## amorphous phase of In-Ga-Zn-O with 1:3:6 cation stoichiometry, Ga atom (bonded to 4 O; 3.08 Å from the defect) at an O vacancy with one H 2.3 Å away (charge -1; as H on metal; the missing O was bonded to 1 Ga and 3 Zn; the metals nearest to the vacant site are Ga at 1.5 Å, Zn at 1.7 Å, Zn at 1.7 Å, Zn at 2.6 Å and In at 3.4 Å)
LAK on r2SCAN geometries results
remark: such values missed their lab check; a learned potential made the glass; metals trap two of the electrons, and in HSE06 such forms are almost never as stable as charge +1
quadrupole coupling C_Q of ⁷¹Ga: -16.2 MHz

## a-Ga-Zn-O (cation ratio Ga:Zn = 5:1), Ga atom (bonded to 4 O at 1.80 to 1.88 Å), quenched sample no. 8, free of defects
r2SCAN with semicore states results
remark: such values missed their lab check; a learned potential made the glass
quadrupole coupling C_Q of ⁷¹Ga: 23.0 MHz